First-principles data

1. SrCa4Ag5 (P4/mmm), +1% biaxial strain in the (001) plane, other dimensions held: PET-OMat-S (machine-learned potential) E(ε) − E(0) 1.232 meV per atom, half-trace of the in-plane stress tensor (compression negative) 0.726 GPa
2. Fe$_{2}$CrScC (No. 123): DFT (LDA) electronic density of states near the Fermi level (within about 0.2 eV) 1.109 states/eV per atom, spin polarization P close to the Fermi level -29.05 %, largest atomic spin magnetic moment 1.018 Bohr magnetons